First-principles data

Q: What does RPBE + transition-state theory with r2SCAN vibrations give for Cu$_3$Al in Pmmn (stoichiometric crystal, with the a axis shorter than b) (remark: the same calculation in r2SCAN missed its lab check on diffusion in compounds; leaves out a mechanism that could be faster; a lower path may exist)?
A: The E$_a$ of the net-transport (non-tracer) diffusivity of Cu along b at 300 °C is 1.58 eV, the log₁₀(D$_b$ / cm² s⁻¹) for net Cu transport at 100 °C (non-tracer) is -22.7, the log₁₀(D$_b$ / cm² s⁻¹) for net Cu transport at 300 °C (non-tracer) is -15.2 and the log₁₀(D$_b$ / cm² s⁻¹) for net Cu transport at 400 °C (non-tracer) is -13.2.

Q: What does PBEsol + transition-state theory with r2SCAN vibrations give for CuAl in C2/m (stoichiometric crystal, cell with β = 125°) (remark: the same calculation in r2SCAN missed its lab check on diffusion in compounds; leaves out a mechanism that could be faster; a lower path may exist)?
A: The local Arrhenius slope −k$_B$ ∂ln D/∂(1/T) at 300 °C for net-transport, non-tracer D of Cu along c is 1.69 eV, the log10 D_Cu (cm²/s) at 100 °C, ∥ c, net transport, not tracer is -24.3, the log10 D_Cu (cm²/s) at 300 °C, ∥ c, net transport, not tracer is -16.3 and the log10 D_Cu (cm²/s) at 400 °C, ∥ c, net transport, not tracer is -14.1.

Q: What does r2SCAN + transition-state theory with r2SCAN vibrations give for copper dialuminide (CuAl$_2$) in I4/mcm (0.2 at.% excess Al) (remark: this method missed its lab check on diffusion in compounds; a lower path may exist)?
A: The E$_a$ of Cu net-transport diffusivity (not tracer) at 300 °C, ⊥ c is 1.78 eV, the common logarithm of the basal-plane net-transport diffusivity (not the tracer value) of copper in cm²/s at 100 °C is -26.1, the common logarithm of the basal-plane net-transport diffusivity (not the tracer value) of copper in cm²/s at 300 °C is -17.7, the common logarithm of the basal-plane net-transport diffusivity (not the tracer value) of copper in cm²/s at 400 °C is -15.4, the in-plane (basal) D$_0$ for net mass transport of Cu, non-tracer is 0.008 cm²/s and the activation volume for Cu diffusion perpendicular to the c axis, net transport rather than tracer is 0.64 atomic volumes.